Calculated properties

SCAN predicts that trigonal TiTaN in P3m1 (remark: doubtful: it includes the strain energy of another functional's geometry) has a formation energy of -1.3 eV per atom.
HSEsol gives the trigonal In2GaP2As(11-20) surface in P-3m1 (thickness t = 9.5 Å) a density of states within about 0.2 eV of the Fermi level of 0.233 states/eV per atom.
HISS predicts that orthorhombic TlO4Cl in Pnma has a theoretical band gap of 6.9 eV.
HSE gives the tetragonal YRh2B2C(100) surface in I4/mmm (thickness t = 3.7 Å) (remark: doubtful: it includes the strain energy of another functional's geometry) a surface energy of 1.9 J/m².
r²SCAN predicts that the monoclinic CaMgAuAl(001) surface in C2/m (thickness t = 15.1 Å) has a work function of 3.3 eV.
optB88-vdW gives a Zr substitutional on Hf (15-fold site) in orthorhombic Hf3Se in Cmcm (substitution level 1/18) (remark: doubtful: it includes the strain energy of another functional's geometry) a substitution energy of -0.2 eV.
GGA-PBEsol predicts that the (110) surface of MgSc2Pd3 in P4/mmm (9.3 Å film) has a theoretical band gap of 0.0 eV.
DFT-LDA gives hexagonal Ti2IrAl3 in P63/mmc a density of states within about 0.4 eV of the Fermi level of 1.020 states/eV per atom and a largest spin moment on one atom of 0.001 μB.
BLYP predicts that orthorhombic Ba2AuCu in Amm2 has a density of states within about 0.2 eV of the Fermi level of 0.712 states/eV per atom and a mean Fermi velocity of 4.413 10⁵ m/s.
r²SCAN gives monoclinic Ga2AlAs3 in Cc a hole mass (harmonic mean over directions) of 0.211 m_e.
r2SCAN+rVV10 predicts that the cubic Mn4GeS8(001) surface in F-43m (thickness t = 4.6 Å) has a magnetic moment of 1.2 μB per atom.
BEEF-vdW predicts that a neutral Al monovacancy (next to 6 Al, 2 Mo, 2 Nb and 2 Ti) in tetragonal TiNbMoAl5 in P4/mmm (cell size N_atoms = 32) has a density of states within about 0.4 eV of the Fermi level of 0.586 states/eV per atom.
HSE gives the monoclinic BaH4O2Br2(001) surface in C2/c (thickness t = 11.4 Å) a surface energy of 0.1 J/m².
r²SCAN gives the (100) surface of U2Ru2Sn in P4/mbm (11.2 Å film) a mean distance to the nearest neighbour of 2.696 Å, a distance between the film's outermost nuclei of 9.547 Å and a shortest distance between two atoms of 2.623 Å.
HISS gives a free-standing 2D crystal of orthorhombic Sb3AsS6 in Pmc21 (1L) (remark: doubtful) an electron affinity of 4.5 eV.
PET-OMat-S (machine-learned potential) gives a neutral As antisite on the P site (site 3 of 5) in monoclinic TaNb7AsP7 in P2 (32-atom simulation cell, with respect to the elemental phases) a formation energy of 0.7 eV.
HISS gives a neutral W antisite on the Ta site (site 1 of 2) in rhombohedral V2WTa2C5 in R3m (cell size N_atoms = 40) (remark: doubtful: the cells may differ in a second way, such as a distortion that only some of them made, so their differences needn't come from the stated change) a density of states within about 0.4 eV of the Fermi level of 0.325 states/eV per atom.
GAM gives a neutral S monovacancy (site 4 of 6) in a sheet of TiSnS3Se (cell size N_atoms = 36) a net spin moment of the cell of 2 μB and a largest spin moment on one atom of 0.596 μB.
MACE-MPA-0 (machine-learned potential) gives a Sr substitutional on Rb (site 3 of 3) in monoclinic Rb3KZn2Ge2 in Pm (substitution level 1/12) a substitution energy of -0.3 eV.
rVV10 gives monoclinic ordered GeTe0.5Se0.5 in P2/m a volume of 28 Å³ per atom.
vdW-DF2 predicts that triclinic Ge2Si13As in P1 (two solute atoms near each other) (remark: doubtful: it includes the strain energy of another functional's geometry) has an interaction energy of the pair (negative for attraction) of -0.268 eV.
DFT-LDA predicts that a neutral Na monovacancy in orthorhombic ordered Cs0.5Na0.5C in Pbcm (cell size N_atoms = 32) has a net spin moment of the cell of 0.999 μB and a largest spin moment on one atom of 0.082 μB.
SOGGA predicts that the orthorhombic ordered Cd0.5Zn0.5Te(010) surface in Pmc21 (thickness t = 7.7 Å) has an ionization energy of 5.1 eV.
r2SCAN+SOC predicts that Sr4CaAl9 in R-3m has a formation energy of -0.3 eV per atom.